Computed values

Q: What does PBEsol on HSE06 geometries give for a Zn dopant on a Ge site (ZnGe) in rutile germania (charge -1, spin 1/2, about D2h symmetry) (remark: not a gapped ground state in this method)?
A: The total spin population on the Ge atoms is -0.01 electrons, the total spin population on the O atoms is 0.86 electrons and the total spin population on the Zn atoms is 0.16 electrons.

Task: estimate the HSE result for the Ti interstitial (Ti_i) in diamond-cubic germanium (Fd-3m, No. 227) (at the measured lattice, charge +1, spin 3/2, about Td symmetry).
Answer: total spin population on the Ge atoms 1.11 electrons and total spin population on the Ti atoms 1.89 electrons